| compound | symmetry | functional | remark | result |
|---|---|---|---|---|
| Li3BaP2 | C2/m, monoclinic | r2SCAN shifted to the HSE06 gap | - | n(589 nm) for E ⊥ bc 3.05; refractive index n_b at 589 nm 3.10; refractive index n_c at 589 nm 3.15 |
| Sr3AsN | Pnma, orthorhombic | r2SCAN+rVV10 | - | As-site V_zz 3.18 ×10²¹ V/m²; As-site field-gradient asymmetry parameter 0.89; magnitude of the As quadrupole coupling constant 23.9 MHz; maximum arsenic nuclear quadrupole resonance (NQR) frequency 13.4 MHz; N-site V_zz 0.45 ×10²¹ V/m²; N-site field-gradient asymmetry parameter 0.78 |
| TeSe | P1, triclinic | r2SCAN+SOC | - | VB spin splitting 220 meV; spin-orbit-induced spin splitting in the conduction band 20 meV |
| Ba2P7Cl | P21/m, monoclinic | r2SCAN+rVV10 | - | E(VB) − E(VB−1) 0.05 eV |
| SrLaCrO4 | I4mm | r2SCAN+U | - | bulk elastic modulus 156 GPa |
| C12H11BrO4 | P-1, triclinic | r2SCAN+rVV10 shifted to the HSE06 gap | - | computed energy difference ΔE (absorption onset minus band gap) 0.00 eV; direct absorption onset at α = 10 μm⁻¹ 2.82 eV; direct absorption coefficient at 589 nm 0.00 per μm; theoretical maximum power conversion efficiency of a 0.5 μm thick solar cell from direct absorption 7.3 % |
| BaAg2O4 | I41/a, tetragonal | r2SCAN | - | cell volume per atom 15.1 Å³ per atom |
| Ca5MgAu6 | Immm, orthorhombic | r2SCAN | metallic, and in good metals electrons carry most of the heat | ratio of bulk to shear moduli (K/G) 3.30; speed of sound (longitudinal) 3.07 km s⁻¹; shear-wave speed c_s 1.43 km s⁻¹; average acoustic velocity 1.61 km s⁻¹; Debye temperature (Θ_D) 169 K; minimal lattice thermal conductivity (k_min) 0.41 W m⁻¹ K⁻¹ |
| TiNi14Cu | P4/mmm | r2SCAN | - | magnitude of the Cu quadrupole coupling constant 0.877 MHz; maximum copper nuclear quadrupole resonance (NQR) frequency 0.439 MHz |
| K6Co2O7 | P21/c, monoclinic | r2SCAN+U | - | nearest-neighbour Co–O distance 1.77 Å; nearest-neighbour K–O distance 2.61 Å |
| CsRbPbF6 | P312, trigonal | r2SCAN | - | mean Bader charge on cesium atoms 0.95 e; mean Bader charge on rubidium atoms 0.92 e; mean Bader charge on lead atoms 2.48 e; mean Bader charge on fluorine atoms -0.73 e |
| SiHTe | C2/m, monoclinic | r2SCAN+rVV10 shifted to the HSE06 gap | - | long-wavelength refractive index 2.32; ε_inf 5.40; real refractive index (589 nm) 2.50; Δn(λ → ∞) 0.624; birefringence (λ = 589 nm) 0.761; direct absorption onset at α = 1 μm⁻¹ 2.80 eV |
| Sr2Pt4AlSi3 | P-4m2, tetragonal | r2SCAN | - | computed E_gap with SO coupling 0.00 eV |
| Ir2B3 | P63/mmc | r2SCAN | - | cell volume per atom 10.2 Å³ per atom |
| TiTa3In2C2 | P3m1, trigonal | r2SCAN | - | CIELAB lightness L* 73; a* 2; CIELAB b* -3; C* 3 |
| TiMoS3 | P21/m, monoclinic | r2SCAN | - | real part ε_1 of the complex permittivity for 633 nm light 6.7; absorptive part ε_2 of the complex permittivity for 633 nm light 9.0 |
| Lu4Zr3O12 | P-1, triclinic | HSE06 | - | computed minimum direct band gap 5.96 eV; computed E_gap with SO coupling 5.83 eV; computed minimum direct band gap with spin-orbit coupling 5.94 eV |
| Nd3TaO7 | Cmcm | r2SCAN | - | mean Bader charge on neodymium atoms 2.22 e; mean Bader charge on tantalum atoms 3.01 e; mean Bader charge on oxygen atoms -1.38 e |
| Fe8Si2B3 | Pmmn, orthorhombic | r2SCAN | - | bulk elastic modulus 206 GPa |
| Ba2NiCu2 | R-3m, rhombohedral | r2SCAN+rVV10 | - | density 5.51 g cm⁻³ |
| Tl2BaCr2O8 | R-3m | r2SCAN | - | nearest-neighbour Cr–O distance 1.64 Å; nearest-neighbour Ba–O distance 2.74 Å; nearest-neighbour Tl–O distance 2.85 Å |
| Mn2NbGa | P4/mmm, tetragonal | r2SCAN | - | Im ε_inter at ħω = 3 eV 20; Im ε_inter at ħω = 5 eV 12 |
| Cu3Ag | Imma, orthorhombic | r2SCAN | - | mean imaginary part of the interband dielectric function from 800 to 2500 nm 3.4 |
| Tl2AgICl6 | C2/m, monoclinic | r2SCAN+rVV10 shifted to the HSE06 gap | - | refractive index at 589 nm approximately along c* 1.98; n(589 nm) at 5° from the a axis 3.56; refractive index n_b at 589 nm 4.62 |